Computed values

crystal & case & method & remark & nearest-neighbour distance from the molecule's O to surface Zr [angstrom] & nearest-neighbour distance from the molecule's Ru to surface O [angstrom] & nearest-neighbour distance from the molecule's O to surface H [angstrom] & max. Δd/d_0 of the molecule's Ru-O bonds on adsorption [%] & total Bader charge of the adsorbed molecule [e] \\
\hline
hydroxylated (-111) surface of monoclinic ZrO2, with 4.5 bridging OH groups per nm² & bis(acetylacetonato)dicarbonylruthenium adsorbed, lateral cell area: 1.33 nm² & r2SCAN+rVV10 & crowded by its periodic images; includes a rearrangement of the surface; the adsorbed molecule has a nearly broken bond & 2.32 & 2.06 & 1.79 & 90 & -0.17 \\